{"formula": "SrPtGe", "sg": "P213", "case": "dilute S solute", "xc": "r2SCAN meta-GGA", "remark": "it replaces Ge", "ΔH_soln (at solute saturation) [eV]": 2.11, "solute relaxation volume [Å³ per solute atom]": -7.8}